Calculated properties

Within r²SCAN+rVV10, the etch step *Zn + *OH + HF(g) → *Zn-F + H2O(g) (HF turning OH into H2O, with its F going to Zn; once the site has reacted with 1 HF) on uncovered amorphous InGaZnO4 surface (cell area 1.16 nm²) (remark: not checked against measurements; a barrierless path may exist; one patch of a glass that a learned potential made; other bonds change too; the saddle may be that of another motion) is found to have a reverse barrier (from the adsorbed products) of 1.27 eV and an overall barrier (largest rise from any state to a later one, desorption included) of 1.81 eV.
The etch step (*O)2SiF2 + HCOOH(g) → (*O)SiF2(OCHO) + *OH (HCOOH breaking the Si-O back bond) on OH-covered SiO2 (0001) surface (α-quartz model) with 9.7 silanediol-type hydroxyls per nm², counted as OH (cell area 1.44 nm²) was studied in ωB97M-V//r²SCAN+rVV10 with a CCSD(T) cluster correction (remark: r2SCAN+rVV10 missed its lab check on barriers), where its activation barrier (from the adsorbed state) equals 1.93 eV, its transition-state energy (relative to the separated reactants) equals 1.23 eV and its reverse barrier equals 0.59 eV.